Calculated properties

* bare Mo(110) versus β-Si3N4(0001) with 6.0 Si-H and 6.0 NH per nm², initial uptake of MoF6 with no inhibitor, precursor partial pressure 10 Pa: transition-state theory on rev-vdW-DF2//r2SCAN+rVV10 (no better than guessing on published processes) (remark: this method missed its lab check on sticking probabilities; first steps on ideal surfaces, not a film's selectivity; the limits are for a further step that takes 1 s or no time; this approach missed its lab check on selectivity; uptake on H-terminated Si3N4 is rough; uptake on Mo(110) may be too high) lower limit of log10 of the uptake rate on molybdenum (110) over that on hydrogen-terminated Si<sub>3</sub>N<sub>4</sub> at 250 °C 9.6, lower limit of log10 of the uptake rate on molybdenum (110) over that on hydrogen-terminated Si<sub>3</sub>N<sub>4</sub> at 400 °C 8.3, lower limit of log10 of the uptake rate on molybdenum (110) over that on hydrogen-terminated Si<sub>3</sub>N<sub>4</sub> at 550 °C 7.5, upper limit of log10 of the uptake rate on Mo(110) over that on H-terminated Si<sub>3</sub>N<sub>4</sub> at 250 °C 21.0, upper limit of log10 of the uptake rate on Mo(110) over that on H-terminated Si<sub>3</sub>N<sub>4</sub> at 400 °C 20.1, upper limit of log10 of the uptake rate on Mo(110) over that on H-terminated Si<sub>3</sub>N<sub>4</sub> at 550 °C 19.5